crystal & symmetry & case & theory & remark & result \\
\hline
VReSi4 & C2/m & (100) surface, 3.9 Å film & DFT (LDA) & - & electronic DOS in a window of about ±0.2 eV centered on the Fermi energy 1.416 states/eV per atom \\
rock-salt NbC & Fm-3m & (001) surface, 11.1 Å film & DFT (PBE) & - & electronic DOS in a window of about ±0.2 eV centered on the Fermi energy 0.361 states/eV per atom \\
(11$\bar{2}$0)-oriented InTi surface & #187 & film thickness 7.7 Å & DFT (PBEsol) & - & electronic DOS in a window of about ±0.2 eV centered on the Fermi energy 1.214 states/eV per atom; spin polarization near E$_{F}$ 13.06 %; largest atomic spin magnetic moment 0.707 μB \\
(010)-oriented C54 TiGe$_{2}$ surface & - & film thickness 10.7 Å & DFT (PBEsol) & - & electronic DOS in a window of about ±0.2 eV centered on the Fermi energy 0.536 states/eV per atom \\
(110)-oriented L10 VIr surface & #123 & film thickness 5.8 Å & DFT (PBEsol) & - & electronic DOS in a window of about ±0.2 eV centered on the Fermi energy 1.244 states/eV per atom \\
(11$\bar{2}$0)-oriented MoCrCN surface & #156 & film thickness 5.6 Å & DFT (PBE) & doubtful & electronic DOS in a window of about ±0.2 eV centered on the Fermi energy 0.693 states/eV per atom \\
(10$\bar{1}$0)-oriented PdCo surface & #166 & film thickness 3.8 Å & DFT (PBE) & - & electronic DOS in a window of about ±0.2 eV centered on the Fermi energy 1.372 states/eV per atom; spin polarization near E$_{F}$ -78.43 %; largest atomic spin magnetic moment 2.112 μB \\
RuNiAl4 & R-3m & (11-20) surface, 6.1 Å film & DFT (PBEsol) & - & electronic DOS in a window of about ±0.2 eV centered on the Fermi energy 0.524 states/eV per atom \\
Hf2CN & C2/m & (010) surface, 6.5 Å film & rev-vdW-DF2 & doubtful & electronic DOS in a window of about ±0.2 eV centered on the Fermi energy 0.572 states/eV per atom \\
(100)-oriented Nb$_{3}$B$_{2}$ surface & #127 & film thickness 12.4 Å & DFT (PBEsol) & - & electronic DOS in a window of about ±0.2 eV centered on the Fermi energy 0.520 states/eV per atom \\
MnCoGe2 & C2/m & (100) surface, 5.5 Å film & DFT (PBEsol) & - & electronic DOS in a window of about ±0.2 eV centered on the Fermi energy 0.609 states/eV per atom; spin polarization near E$_{F}$ -26.66 %; largest atomic spin magnetic moment 3.157 μB \\
Mo3CP2 & R32 & (10-10) surface, 7.8 Å film & DFT (r2SCAN) & - & electronic DOS in a window of about ±0.2 eV centered on the Fermi energy 0.548 states/eV per atom \\
Mn3Pt & P63/mmc & (0001) surface, 8.0 Å film & revPBE & doubtful & electronic DOS in a window of about ±0.2 eV centered on the Fermi energy 0.761 states/eV per atom \\
(11$\bar{2}$0)-oriented Cu$_{2}$Pt surface & #164 & film thickness 4.0 Å & DFT (PBE) & - & electronic DOS in a window of about ±0.2 eV centered on the Fermi energy 0.842 states/eV per atom \\
(10$\bar{1}$0)-oriented VTiC$_{2}$ surface & #166 & film thickness 4.3 Å & DFT (PBE) & - & electronic DOS in a window of about ±0.2 eV centered on the Fermi energy 0.636 states/eV per atom \\
(010)-oriented Ti$_{3}$CN$_{2}$ surface & #15 & film thickness 4.5 Å & DFT (PBEsol) & - & electronic DOS in a window of about ±0.2 eV centered on the Fermi energy 0.424 states/eV per atom \\
AuGaAl & F-43m & - & DFT (PBE) & - & electronic DOS in a window of about ±0.2 eV centered on the Fermi energy 0.302 states/eV per atom; average band velocity magnitude at E$_{F}$ 11.15 10⁵ m/s; shear modulus (VRH average) 26.18 GPa; VRH Young's modulus 71.49 GPa; second-order elastic constant C$_{11}$ 109.8 GPa; second-order elastic constant C$_{12}$ 77.59 GPa \\
(11$\bar{2}$0)-oriented FeNi surface & #166 & film thickness 6.3 Å & DFT (PBE) & - & electronic DOS in a window of about ±0.2 eV centered on the Fermi energy 1.077 states/eV per atom; spin polarization near E$_{F}$ -66.79 %; largest atomic spin magnetic moment 2.956 μB \\
Pb2CGe & R3m & (11-20) surface, 6.1 Å film & DFT (PBEsol) & doubtful: the cells may differ in a second way, such as a distortion that only some of them made, so their differences needn't come from the stated change & electronic DOS in a window of about ±0.2 eV centered on the Fermi energy 0.329 states/eV per atom \\
(11$\bar{2}$0)-oriented Al$_{2}$GaEuAs surface & #156 & film thickness 6.3 Å & DFT (PBEsol) & doubtful & electronic DOS in a window of about ±0.2 eV centered on the Fermi energy 0.800 states/eV per atom; spin polarization near E$_{F}$ 56.71 % \\
Al$_{5}$Cd$_{2}$ & #139 & - & DFT (PBEsol) & - & electronic DOS in a window of about ±0.2 eV centered on the Fermi energy 0.370 states/eV per atom \\
(001)-oriented NiPd$_{2}$RuGe$_{2}$ surface & #115 & film thickness 6.4 Å & DFT (LDA) & - & electronic DOS in a window of about ±0.2 eV centered on the Fermi energy 1.143 states/eV per atom \\
2H-NbS$_{2}$ & - & two-dimensional crystal, 1 layer thick & PBE+SOC & - & electronic DOS in a window of about ±0.2 eV centered on the Fermi energy 0.857 states/eV per atom \\
(11$\bar{2}$0)-oriented PbSi$_{7}$ surface & #160 & film thickness 9.9 Å & DFT (PBEsol) & - & electronic DOS in a window of about ±0.2 eV centered on the Fermi energy 0.272 states/eV per atom \\